According to r²SCAN, Ga3AlAs3Sb in Cm has a shortest distance from As to its first shell of neighbours of 2.435 Å and a longest distance from As to its first shell of neighbours of 2.498 Å.
According to PBE, InGaAl8As10 in Cm has a shortest distance from As to its first shell of neighbours of 2.457 Å and a longest distance from As to its first shell of neighbours of 2.646 Å.
According to PBE, Nb8AsP7 in C2 has a shortest distance from As to its first shell of neighbours of 2.574 Å and a longest distance from As to its first shell of neighbours of 2.605 Å.
At the r²SCAN level, Nb3AsP2 in C2 (remark: doubtful: the k-mesh, or the interpolation on it, may be too coarse) shows a shortest distance from As to its first shell of neighbours of 2.590 Å.
According to r²SCAN, ordered InP0.375As0.625 in Pm has a shortest distance from As to its first shell of neighbours of 2.620 Å and a longest distance from As to its first shell of neighbours of 2.646 Å.
At the PBE level, InGa7P5As3 in Cm shows a shortest distance from As to its first shell of neighbours of 2.475 Å and a longest distance from As to its first shell of neighbours of 2.507 Å.
At the PBE level, Al4AsPSb2 in Pm shows a shortest distance from As to its first shell of neighbours of 2.479 Å and a longest distance from As to its first shell of neighbours of 2.518 Å.
At the PBE level, Ga2AlAs3 in Cm shows a shortest distance from As to its first shell of neighbours of 2.483 Å and a longest distance from As to its first shell of neighbours of 2.502 Å.
According to PBE, MnFeAs2O6 in Cm has a shortest distance from As to its first shell of neighbours of 1.841 Å and a longest distance from As to its first shell of neighbours of 1.872 Å.
According to PBE, Co2SbAsS2 in P2_1 has a shortest distance from As to its first shell of neighbours of 2.387 Å and a longest distance from As to its first shell of neighbours of 2.412 Å.
According to PBEsol, FeAsS in P21/c has a shortest distance from As to its first shell of neighbours of 2.347 Å and a longest distance from As to its first shell of neighbours of 2.384 Å.
At the r²SCAN level, ordered AlP0.75As0.25 in Cm shows a shortest distance from As to its first shell of neighbours of 2.428 Å and a longest distance from As to its first shell of neighbours of 2.446 Å.
According to PBE+D3(BJ), Sb2AsPF in C2/m has a shortest distance from As to its first shell of neighbours of 2.472 Å and a longest distance from As to its first shell of neighbours of 2.718 Å.
At the PBEsol level, In2Ga8As5Sb5 in Cm shows a shortest distance from As to its first shell of neighbours of 2.430 Å and a longest distance from As to its first shell of neighbours of 2.626 Å.
According to PBE, In3GaP2As2 in Cm has a shortest distance from As to its first shell of neighbours of 2.519 Å and a longest distance from As to its first shell of neighbours of 2.665 Å.
At the PBEsol level, AlBAs2 in Cm shows a shortest distance from As to its first shell of neighbours of 1.965 Å and a longest distance from As to its first shell of neighbours of 2.596 Å.
According to PBEsol, MnVAs2Br2 in Pm has a shortest distance from As to its first shell of neighbours of 2.373 Å and a longest distance from As to its first shell of neighbours of 2.422 Å.
According to r²SCAN, In2GaAs2Sb in Cm has a shortest distance from As to its first shell of neighbours of 2.456 Å and a longest distance from As to its first shell of neighbours of 2.653 Å.
At the r²SCAN level, NaLiSn4As4 in P2/m shows a shortest distance from As to its first shell of neighbours of 2.680 Å and a longest distance from As to its first shell of neighbours of 3.021 Å.
According to PBE+D3(BJ), CdAsTe3 in C2/m has a shortest distance from As to its first shell of neighbours of 2.531 Å and a longest distance from As to its first shell of neighbours of 2.571 Å.
At the PBEsol level, Ga4Al4As7Sb in Pm shows a shortest distance from As to its first shell of neighbours of 2.425 Å and a longest distance from As to its first shell of neighbours of 2.487 Å.
At the PBE level, InGa2Al2As5 in Cm shows a shortest distance from As to its first shell of neighbours of 2.471 Å and a longest distance from As to its first shell of neighbours of 2.660 Å.
At the LDA level, WAs2O7 in P2_1/c shows a shortest distance from As to its first shell of neighbours of 1.692 Å and a longest distance from As to its first shell of neighbours of 2.322 Å.
At the PBEsol level, Nb6As5P in C2 shows a shortest distance from As to its first shell of neighbours of 2.582 Å and a longest distance from As to its first shell of neighbours of 2.624 Å.
According to PBE, Fe3Rh3AsP2 in Pm has a shortest distance from As to its first shell of neighbours of 2.320 Å and a longest distance from As to its first shell of neighbours of 2.568 Å.
According to PBE, In2GaAlP2As2 in Pm has a shortest distance from As to its first shell of neighbours of 2.480 Å and a longest distance from As to its first shell of neighbours of 2.669 Å.
At the PBEsol level, In3Al3P2As4 in Cm shows a shortest distance from As to its first shell of neighbours of 2.445 Å and a longest distance from As to its first shell of neighbours of 2.625 Å.
At the PBEsol level, ordered TaAs1.5P0.5 in Cm shows a shortest distance from As to its first shell of neighbours of 2.410 Å and a longest distance from As to its first shell of neighbours of 3.003 Å.
At the PBE level, ordered InP0.625As0.375 in Pm shows a shortest distance from As to its first shell of neighbours of 2.647 Å and a longest distance from As to its first shell of neighbours of 2.671 Å.
At the PBE+D3(BJ) level, Al3B5As8 in Pm shows a shortest distance from As to its first shell of neighbours of 2.009 Å and a longest distance from As to its first shell of neighbours of 2.194 Å.
At the PBE level, GaAl2AsSb2 in Pm shows a shortest distance from As to its first shell of neighbours of 2.492 Å and a longest distance from As to its first shell of neighbours of 2.571 Å.
According to PBE, ordered In0.5Ga0.5As in Cm has a shortest distance from As to its first shell of neighbours of 2.473 Å and a longest distance from As to its first shell of neighbours of 2.688 Å.